Li3Pb (space group Fm-3m, no. 225) (r2SCAN-optimized geometry) was studied in HSE06 + Boltzmann transport with a constant mean free path (remark: not checked against measurements), where its orbital contribution to the transverse MR ratio (3-axis avg., B·λ = 100 T·nm) equals 0.62 %, its orbital contribution to the transverse MR ratio (3-axis avg., B·λ = 1000 T·nm) equals 23 %, its orbital contribution to the longitudinal magnetoresistance at Bλ = 100 T nm, averaged over x, y and z equals 0.54 % and its orbital contribution to the longitudinal magnetoresistance at Bλ = 1000 T nm, averaged over x, y and z equals 18 %. Within HSE06 + Boltzmann transport with a constant mean free path, B20 RhSn (r2SCAN-optimized geometry) (remark: not checked against measurements) is found to have an orbital contribution to the transverse MR ratio (3-axis avg., B·λ = 100 T·nm) of 2.6 %, an orbital contribution to the transverse MR ratio (3-axis avg., B·λ = 1000 T·nm) of 120 %, an orbital contribution to the longitudinal magnetoresistance at Bλ = 100 T nm, averaged over x, y and z of 0.51 % and an orbital contribution to the longitudinal magnetoresistance at Bλ = 1000 T nm, averaged over x, y and z of 11 %. Within HSE06 + Boltzmann transport with a constant mean free path, Ca4Rh3H12 (space group Im-3m, no. 229) (r2SCAN-optimized geometry) (remark: not checked against measurements) is found to have an orbital contribution to the transverse MR ratio (3-axis avg., B·λ = 100 T·nm) of 1.6 %, an orbital contribution to the transverse MR ratio (3-axis avg., B·λ = 1000 T·nm) of 28 %, an orbital contribution to the longitudinal magnetoresistance at Bλ = 100 T nm, averaged over x, y and z of 0.22 % and an orbital contribution to the longitudinal magnetoresistance at Bλ = 1000 T nm, averaged over x, y and z of 1.5 %. Within PBEsol + Boltzmann transport with a constant mean free path, In3Te4 (space group R-3m) (r2SCAN structure) (remark: not checked against measurements; without dispersion, so weakly bound layers or chains may lie too far apart) is found to have an orbital contribution to the transverse MR ratio (3-axis avg., B·λ = 100 T·nm) of 0.86 %, an orbital contribution to the transverse MR ratio (3-axis avg., B·λ = 1000 T·nm) of 53 %, an orbital contribution to the longitudinal magnetoresistance at Bλ = 100 T nm, averaged over x, y and z of 0.15 % and an orbital contribution to the longitudinal magnetoresistance at Bλ = 1000 T nm, averaged over x, y and z of 5.7 %. Within PBEsol + Boltzmann transport with a constant mean free path, Li2RhGa (space group F-43m, no. 216) (r2SCAN-optimized geometry) (remark: not checked against measurements) is found to have an orbital contribution to the transverse MR ratio (3-axis avg., B·λ = 100 T·nm) of 0.60 %, an orbital contribution to the transverse MR ratio (3-axis avg., B·λ = 1000 T·nm) of 20 %, an orbital contribution to the longitudinal magnetoresistance at Bλ = 100 T nm, averaged over x, y and z of 0.22 % and an orbital contribution to the longitudinal magnetoresistance at Bλ = 1000 T nm, averaged over x, y and z of 5.4 %. CsCl-type YRh (r2SCAN-optimized geometry) was studied in PBEsol + Boltzmann transport with a constant mean free path (remark: not checked against measurements), where its orbital contribution to the transverse MR ratio (3-axis avg., B·λ = 100 T·nm) equals 4.1 %, its orbital contribution to the transverse MR ratio (3-axis avg., B·λ = 1000 T·nm) equals 68 %, its orbital contribution to the longitudinal magnetoresistance at Bλ = 100 T nm, averaged over x, y and z equals 0.34 % and its orbital contribution to the longitudinal magnetoresistance at Bλ = 1000 T nm, averaged over x, y and z equals 4.3 %. Within r2SCAN+SOC + Boltzmann transport with a constant mean free path, Zr2Si (dizirconium silicide) (space group I4/mcm, no. 140) (r2SCAN-optimized geometry) (remark: not checked against measurements) is found to have an orbital contribution to the transverse MR ratio (3-axis avg., B·λ = 100 T·nm) of 2.0 %, an orbital contribution to the transverse MR ratio (3-axis avg., B·λ = 1000 T·nm) of 64 %, an orbital contribution to the longitudinal magnetoresistance at Bλ = 100 T nm, averaged over x, y and z of 0.80 % and an orbital contribution to the longitudinal magnetoresistance at Bλ = 1000 T nm, averaged over x, y and z of 13 %. InTaS2 (space group P6_3/mmc, no. 194) (r2SCAN-optimized geometry) was studied in PBEsol + Boltzmann transport with a constant mean free path (remark: not checked against measurements; without dispersion, so weakly bound layers or chains may lie too far apart), where its orbital contribution to the transverse MR ratio (3-axis avg., B·λ = 100 T·nm) equals 1.7 %, its orbital contribution to the transverse MR ratio (3-axis avg., B·λ = 1000 T·nm) equals 34 %, its orbital contribution to the longitudinal magnetoresistance at Bλ = 100 T nm, averaged over x, y and z equals 0.51 % and its orbital contribution to the longitudinal magnetoresistance at Bλ = 1000 T nm, averaged over x, y and z equals 8.6 %. Within PBEsol + Boltzmann transport with a constant mean free path, SrSi2 (space group P4332) (r2SCAN structure) (remark: not checked against measurements; it has a gap, or nearly one, in some functional, so may be no metal) is found to have an orbital contribution to the transverse MR ratio (3-axis avg., B·λ = 100 T·nm) of 5.5 %, an orbital contribution to the transverse MR ratio (3-axis avg., B·λ = 1000 T·nm) of 130 %, an orbital contribution to the longitudinal magnetoresistance at Bλ = 100 T nm, averaged over x, y and z of 2.3 % and an orbital contribution to the longitudinal magnetoresistance at Bλ = 1000 T nm, averaged over x, y and z of 27 %. Within r2SCAN + Boltzmann transport with a constant mean free path, ZrNi4P2 (space group P42/mnm) (r2SCAN structure) (remark: not checked against measurements) is found to have an orbital contribution to the transverse MR ratio (3-axis avg., B·λ = 100 T·nm) of 1.8 %, an orbital contribution to the transverse MR ratio (3-axis avg., B·λ = 1000 T·nm) of 44 %, an orbital contribution to the longitudinal magnetoresistance at Bλ = 100 T nm, averaged over x, y and z of 0.65 % and an orbital contribution to the longitudinal magnetoresistance at Bλ = 1000 T nm, averaged over x, y and z of 13 %. YNi4P2 (space group P4_2/mnm, no. 136) (r2SCAN-optimized geometry) was studied in PBEsol + Boltzmann transport with a constant mean free path (remark: not checked against measurements), where its orbital contribution to the transverse MR ratio (3-axis avg., B·λ = 100 T·nm) equals 3.6 %, its orbital contribution to the transverse MR ratio (3-axis avg., B·λ = 1000 T·nm) equals 67 %, its orbital contribution to the longitudinal magnetoresistance at Bλ = 100 T nm, averaged over x, y and z equals 1.7 % and its orbital contribution to the longitudinal magnetoresistance at Bλ = 1000 T nm, averaged over x, y and z equals 26 %. Within r2SCAN + Boltzmann transport with a constant mean free path, Y2CdGe2 (space group P4/mbm, no. 127) (r2SCAN-optimized geometry) (remark: not checked against measurements) is found to have an orbital contribution to the transverse MR ratio (3-axis avg., B·λ = 100 T·nm) of 2.2 %, an orbital contribution to the transverse MR ratio (3-axis avg., B·λ = 1000 T·nm) of 56 %, an orbital contribution to the longitudinal magnetoresistance at Bλ = 100 T nm, averaged over x, y and z of 0.90 % and an orbital contribution to the longitudinal magnetoresistance at Bλ = 1000 T nm, averaged over x, y and z of 17 %.